Calculated properties

Crystal; Space group; Theory; Atomic volume [Å³ per atom]
Al2CTe; R3m; PET-MAD-S 1.6 (machine-learned potential); 19.2